First-principles data

According to r2SCAN, the (001) facet of Al6NbTi5 (space group Immm) (17.8 Å thick film) has a mean distance to the nearest neighbour of 2.791 Å, a distance between the film's outermost nuclei of 15.88 Å and a shortest distance between two atoms of 2.764 Å.
At the r2SCAN level, the (11-20) facet of BiNiTe (space group P3m1) (12.0 Å thick film) shows a mean distance to the nearest neighbour of 2.524 Å, a distance between the film's outermost nuclei of 10.44 Å and a shortest distance between two atoms of 2.423 Å.
At the r2SCAN level, the (11-20) facet of CuInSn (space group R-3m) (6.7 Å thick film) shows a mean distance to the nearest neighbour of 2.694 Å, a distance between the film's outermost nuclei of 4.715 Å and a shortest distance between two atoms of 2.633 Å.
At the PBEsol level, the (100) facet of CuGd2O4 (space group I4/mmm) (3.9 Å thick film) shows a mean distance to the nearest neighbour of 2.030 Å, a distance between the film's outermost nuclei of 2.041 Å and a shortest distance between two atoms of 1.874 Å.
According to r2SCAN, the (11-20) facet of B4CaSc (space group P6/mmm) (9.5 Å thick film) has a mean distance to the nearest neighbour of 1.998 Å, a distance between the film's outermost nuclei of 8.716 Å and a shortest distance between two atoms of 1.582 Å.
At the r2SCAN level, the (110) surface of GaAlNAs (space group P2221) (7.1 Å film) shows a mean distance to the nearest neighbour of 2.010 Å, a distance between the film's outermost nuclei of 6.367 Å and a shortest distance between two atoms of 1.826 Å.
At the r2SCAN level, the (10-10) facet of OSc2Zr (space group P6_3/mmc) (13.6 Å thick film) shows a mean distance to the nearest neighbour of 2.414 Å, a distance between the film's outermost nuclei of 12.44 Å and a shortest distance between two atoms of 2.137 Å.
At the r2SCAN level, the (11-20) facet of Au2InY (space group P6_3/mmc) (9.4 Å thick film) shows a mean distance to the nearest neighbour of 2.873 Å, a distance between the film's outermost nuclei of 7.627 Å and a shortest distance between two atoms of 2.816 Å.
At the r2SCAN level, the (110) surface of Hf2FeIn (space group P4/mmm) (4.3 Å film) shows a mean distance to the nearest neighbour of 2.623 Å, a distance between the film's outermost nuclei of 2.218 Å and a shortest distance between two atoms of 2.471 Å.
At the r2SCAN level, the (010) facet of MoTi (space group Pmmn) (4.4 Å thick film) shows a mean distance to the nearest neighbour of 2.527 Å, a distance between the film's outermost nuclei of 2.130 Å and a shortest distance between two atoms of 2.427 Å.
According to PBEsol, the (100) facet of As2CoLaNi (space group I-4m2) (6.1 Å thick film) has a mean distance to the nearest neighbour of 2.414 Å, a distance between the film's outermost nuclei of 4.553 Å and a shortest distance between two atoms of 2.206 Å.
At the PBEsol level, a (100)-oriented film of CuIr (roughly 11 Å in thickness, a {111} face of the cubic parent, outermost copper substituted with silver) shows a mean distance to the nearest neighbour of 2.564 Å, a height between the outermost atoms of 9.437 Å and a distance from a replaced site to the nearest atom of the rest of the film of 2.672 Å.